Formula & Symmetry & Case & lab value & Theory & Remark & Calculated E$_{gap}$ [eV] \\
\hline
Ti2Nb2In & C2/m & - & - & DFT (PBEsol) & - & 0.00 \\
orthorhombic NaLiRa$_2$Ag$_2$As$_4$ & C222 & - & - & LAK & - & 0.00 \\
monoclinic Mg$_2$Zn$_5$Hg$_3$S$_6$Se$_4$ & C2 & - & - & HSE06 hybrid DFT & - & 2.06 \\
orthorhombic cesium rubidium calcium hydride (CsRbCaH$_4$) & Cmcm & - & - & HSE06 hybrid DFT & - & 4.22 \\
Hf4TeSe3H4I4 & R3m & - & - & PBE0-1/3 & - & 3.46 \\
monoclinic Cd$_5$S$_2$Se$_2$Te & Cm & - & - & HISS & - & 1.57 \\
rhombohedral CaIrGaAl intermetallic & R3m & (11$\bar{2}$0) facet, 4.3 Å thick & - & r²SCAN+SOC & - & 0.00 \\
monoclinic silver thallium chromium chloride (AgTl$_2$CrCl$_6$) & C2/m & (010) facet, 10.3 Å thick & - & HISS & - & 3.59 \\
orthorhombic barium platinum silicide (Ba$_2$PtSi) & Amm2 & (010) facet, 10.1 Å thick & - & HSE06 hybrid DFT & - & 0.00 \\
trigonal Mo$_2$Cr intermetallic & P$\bar{3}$m1 & - & - & DFT (PBEsol) & - & 0.00 \\
cubic silver tin antimonide (AgSnSb) & F$\bar{4}$3m & (110) facet, 4.8 Å thick & - & HSE06 hybrid DFT & - & 0.00 \\
trigonal barium zinc antimonide (BaZn$_2$Sb$_2$) & P$\bar{3}$m1 & (11$\bar{2}$0) facet, 9.1 Å thick & - & HSE12s & - & 1.17 \\
cubic HfCoNiIn intermetallic & F$\bar{4}$3m & (110) facet, 4.4 Å thick & - & HSEsol & - & 0.00 \\
Ag2B2TeSe3 & P1 & - & - & HSE06 hybrid DFT & - & 2.19 \\
orthorhombic Mg$_5$In intermetallic & Amm2 & (100) facet, 9.7 Å thick & - & HSE03 & - & 0.00 \\
trigonal Rh$_2$NiIn$_3$ intermetallic & P$\bar{3}$m1 & - & - & HSE06 hybrid DFT & - & 0.00 \\
tetragonal AgZnPO$_4$ (100) surface & I$\bar{4}$ & 7.7 Å thick & - & HSEsol & - & 3.81 \\
orthorhombic BeZn$_4$Se$_3$Te$_2$ & Imm2 & - & - & HSE06 hybrid DFT & - & 2.13 \\
monoclinic Mn$_2$FePtPd$_8$ intermetallic & Cm & - & - & HSE06 hybrid DFT & - & 0.00 \\
hexagonal ordered Sn$_{0.5}$Si$_{0.5}$O$_2$ & P6$_3$mc & - & - & HSE12s & - & 5.39 \\
orthorhombic BaY$_3$Ru intermetallic & Pmma & (001) facet, 13.3 Å thick & - & HSE06 hybrid DFT & - & 0.00 \\
monoclinic hafnium zirconium vanadium nitride (Hf$_2$Zr$_2$VN$_5$) & C2/m & - & - & HISS & - & 0.00 \\
CoGa2Al6 & Immm & (001) surface, 12.5 Å film & - & DFT-LDA & - & 0.00 \\
orthorhombic Zr$_6$NbRh$_5$ intermetallic & Immm & - & - & HSE06 hybrid DFT & - & 0.00 \\
tetragonal strontium calcium niobium oxide (SrCaNb$_2$O$_6$) & I$\bar{4}$2m & - & - & r2SCAN meta-GGA & - & 0.00 \\
tetragonal ordered In$_{0.4}$Ga$_{0.6}$P (100) surface & I$\bar{4}$m2 & 7.9 Å thick & In0.4Ga0.6P (alloy, F-43m): band gap 1.85 eV (approximate; 30-35 nm film made by In ion implantation of GaP(111) and annealing) & HSEsol+SOC & - & 1.76 \\
hexagonal ordered Ba$_{0.75}$Ca$_{0.25}$ (11$\bar{2}$0) surface & P$\bar{6}$m2 & 8.4 Å thick & - & vdW-DF3-opt2 & - & 0.00 \\
orthorhombic ordered AlP$_{0.4}$Sb$_{0.6}$ (100) surface & Imm2 & 4.2 Å thick & - & HSE06 hybrid DFT & - & 2.33 \\
tetragonal tantalum ruthenium silicide (TaRu$_3$Si$_2$) & P4/mmm & - & - & HSE06 hybrid DFT & - & 0.00 \\
ThNiSi & I41md & (100) surface, 8.1 Å film & - & DFT-LDA & - & 0.00 \\
BaSrZnAl & R3m & (11-20) surface, 6.7 Å film & - & HSE06 hybrid DFT & - & 0.00 \\
tetragonal barium hafnium oxide (Ba$_2$HfO$_4$) & I4/mmm & (001) facet, 13.3 Å thick & - & DFT-LDA & doubtful & 3.28 \\